DFT results

| compound | space group | functional | G-modulus [GPa] | Young's modulus E [GPa] |
|---|---|---|---|---|
| Nb13V2O15 | P4/mmm | r²SCAN | 149 | 372 |
| MnNi4Be2Ga | P4/nmm | r²SCAN | 88 | 226 |